Calculated properties

A sheet of CdTeMoO6 (-3% uniaxial strain in its plane, at right angles to a shortest lattice vector) was studied in PBEsol, where its E_strained − E_unstrained equals 1.751 meV per atom and its uniaxial stress (tension positive) equals -1.451 N/m.